DFT results

With DFT-r2SCAN, we obtain for ZrAgIn [F-43m] an energy of formation of -0.15 eV per atom.
When Sr2Fe2O5 (Ima2) is measured, the formation enthalpy is -2.455 eV/atom (298 K). With r²SCAN+U, we obtain for Sr₂Fe₂O₅ [Fmmm] an energy of formation of -2.39 eV per atom.